Within r²SCAN, ScPtBe (Cmcm) is found to have a volumetric mass density of 8.94 g/cm3, an atomization energy per atom of 5.43 eV per atom and a density of states at the Fermi level of 0.518 per eV per atom. BaCd2 (Imma) was studied in r2SCAN+rVV10, where its volumetric mass density equals 6.47 g/cm3, its energy above the lowest-energy combination of other phases equals -47 meV atom⁻¹, its atomization energy per atom equals 2.00 eV per atom and its density of states at the Fermi level equals 0.56 per eV per atom. As measured, Ba2Si3O8 (P21/c) has a density of 3.93 g/cm³. Within r²SCAN, Ba2Si3O8 (dibarium trisilicate) (P21/c) is found to have a volumetric mass density of 3.95 g/cm3, an energy above the lowest-energy combination of other phases of 0 meV atom⁻¹ and an atomization energy per atom of 6.34 eV per atom. Within PBEsol, LiPt2Zn (P4/mmm) is found to have a volumetric mass density of 14.66 g/cm3 and a density of states at the Fermi level of 0.28 per eV per atom. Within B3LYP, Nb2B (Cmcm) is found to have a volumetric mass density of 7.85 g/cm3. Measurements on Ge2Sb2Te5 (phase not stated) find a density of 6.15 g/cm³ (approximate). Within r2SCAN+D4, Ge2Sb2Te5 (GST) (P3m1) is found to have a volumetric mass density of 6.19 g/cm3 and an energy above the lowest-energy combination of other phases of 22 meV atom⁻¹. SmO(OH) (P21) was studied in r²SCAN, where its volumetric mass density equals 6.36 g/cm3 and its energy above the lowest-energy combination of other phases equals -27 meV atom⁻¹. L10 PtZn (P4/mmm) was studied in r²SCAN, where its volumetric mass density equals 15.29 g/cm3, its atomization energy per atom equals 4.21 eV per atom and its density of states at the Fermi level equals 0.21 per eV per atom. BaAuSb (P63/mmc) was studied in r²SCAN, where its volumetric mass density equals 8.06 g/cm3, its atomization energy per atom equals 3.75 eV per atom and its density of states at the Fermi level equals 0.03 per eV per atom. Zr3SiO8 (I-42m) was studied in r²SCAN, where its volumetric mass density equals 5.54 g/cm3 and its energy above the lowest-energy combination of other phases equals 47 meV atom⁻¹. Within vdW-DF-cx, InGa3Se3S (P3m1) is found to have a volumetric mass density of 4.93 g/cm3 and an energy above the lowest-energy combination of other phases of 19 meV atom⁻¹. Within r²SCAN, Ac4PtTl12 (Im-3m) is found to have a volumetric mass density of 11.77 g/cm3, an energy above the lowest-energy combination of other phases of 41 meV atom⁻¹, an atomization energy per atom of 3.02 eV per atom and a density of states at the Fermi level of 0.39 per eV per atom. CaB4O7 (calcium tetraborate) (R-3) was studied in r2SCAN+rVV10, where its volumetric mass density equals 2.68 g/cm3, its energy above the lowest-energy combination of other phases equals 76 meV atom⁻¹ and its atomization energy per atom equals 6.72 eV per atom. Within r²SCAN, Tl3BrCl2 (P-3m1) is found to have a volumetric mass density of 7.15 g/cm3, an energy above the lowest-energy combination of other phases of 7 meV atom⁻¹ and an atomization energy per atom of 2.80 eV per atom. Zn2NCl (Ima2) was studied in r2SCAN+rVV10, where its volumetric mass density equals 4.46 g/cm3, its energy above the lowest-energy combination of other phases equals 45 meV atom⁻¹ and its atomization energy per atom equals 3.00 eV per atom. TaAs2S2 (P3m1) was studied in r2SCAN+D3, where its volumetric mass density equals 6.36 g/cm3, its energy above the lowest-energy combination of other phases equals 26 meV atom⁻¹ and its density of states at the Fermi level equals 0.49 per eV per atom.